First-principles data

AlBN$_2$ (No. 187) by LDA (VWN) (remark: doubtful) => hole conductivity effective mass (directional harmonic mean) 1.890 m_0
Fe$_2$Pt$_3$Ni$_3$ (No. 115) by PBEsol => magnetic moment per atom 1.2 μB/atom
carbon (C), freestanding sheet, strained -1.6% along both in-plane axes by LCBOP (force field) => E$_{strained}$ − E$_{unstrained}$ 18.07 meV/atom, average in-plane stress σ$_{2D}$ (+ tensile, − compressive) -7.251 N/m
Ga3Al3As2Sb4 (Cm), -2.4% biaxial strain in the (100) plane, other dimensions held by r2SCAN => average nearest-neighbor distance 2.492 angstrom, shortest center-to-vertex distance in the Sb coordination polyhedron 2.590 angstrom, largest Sb–ligand distance in the first coordination shell 2.648 angstrom
Mg4SnSiO8 (F-43m) by LDA => cell volume per atom 10 Å^3/atom
SnSiO4 (Cmmm), +6.75% shear strain between [001] and [010] by MACE-MPA-0 (machine-learned potential) => E$_{strained}$ − E$_{unstrained}$ 12.29 meV/atom, τ$_{shear}$ 5.686 GPa
HfTi$_3$O$_8$ (No. 8), biaxial ε$_∥$ = -1%, (100) plane by GFN1-xTB (tight binding) (remark: doubtful) => electron band mass 3.74 m_0
MoPtSe$_4$ (No. 187) by LDA => density of states within about 0.2 eV of the Fermi energy 0.559 states/eV per atom